Calculations on electron transport in ordered W0.5Mo0.5Se2 [P-3m1, trigonal] with r2SCAN + SOC (remark: The undoped crystal's own electrons and holes change the coefficient by 10 μV/K or more up to 10¹⁸ per cm³ at 900 K, and the second set's often at heavier doping and lower temperature too. Those values hang on the gap, and on giving electrons and holes the same relaxation time. r2SCAN usually makes a gap too narrow. HSE06 gives these bands a gap of 1.31 eV) yield a Seebeck coefficient S at T = 600 K and doping concentration 1e+18 cm⁻³ of -685 uV/K, a Seebeck coefficient S at T = 600 K and doping concentration 1e+19 cm⁻³ of -487 uV/K, a Seebeck coefficient S at T = 600 K and doping concentration 1e+20 cm⁻³ of -292 uV/K and a Seebeck coefficient S at T = 600 K and doping concentration 1e+21 cm⁻³ of -120 uV/K. Calculations on free holes in La2Zr2O5S2 [I4/mmm, tetragonal] with HSE06 + SOC yield a Seebeck coefficient S at T = 900 K and doping concentration 1e+18 cm⁻³ of 677 uV/K, a Seebeck coefficient S at T = 900 K and doping concentration 1e+19 cm⁻³ of 480 uV/K, a Seebeck coefficient S at T = 900 K and doping concentration 1e+20 cm⁻³ of 288 uV/K and a Seebeck coefficient S at T = 900 K and doping concentration 1e+21 cm⁻³ of 141 uV/K. With r2SCAN meta-GGA, we obtain for Al2SnO4 [Ama2, orthorhombic] a shortest Al–O bond length of 1.73 Å and a shortest Sn–O bond length of 2.12 Å. Calculations on AgCrTiS4 [Cm] with r2SCAN meta-GGA (remark: without LO-TO splitting) yield a top zone-centre optical mode of 374 cm^-1. Calculations on Sr2CaAs2 [Ibam, orthorhombic] with r2SCAN+rVV10 yield a max. phonon frequency of 286 cm^-1, a ⟨ω_ph⟩ of 129 cm^-1, an equivalent Debye temperature for the first phonon frequency moment of 247 K, a width of the largest phonon bandgap of 0 cm^-1, a zero-point energy (ZPE) of 23.9 meV per atom and a gravimetric heat capacity at constant volume (298 K) of 0.329 J/(g K). Calculations on UB2O6 [C2/c] with r2SCAN+rVV10 (remark: without LO-TO splitting) yield a top zone-centre optical mode of 1480 cm^-1. With HSE06 hybrid DFT, we obtain for Y3CuGeS7 [P63] an ion-clamped dielectric constant of 6.62, an optical index n of 2.57, a n_max − n_min of 0.028, a R (below E_g) of 0.194 and a clamped-ion polarisability of 38.2 Å³ per formula unit. With HSE06 + SOC, we obtain for electrons in BeAlSiO4(OH) [P21/c] a Seebeck coefficient S at T = 600 K and doping concentration 1e+18 cm⁻³ of -487 uV/K, a Seebeck coefficient S at T = 600 K and doping concentration 1e+19 cm⁻³ of -292 uV/K and a Seebeck coefficient S at T = 600 K and doping concentration 1e+20 cm⁻³ of -121 uV/K.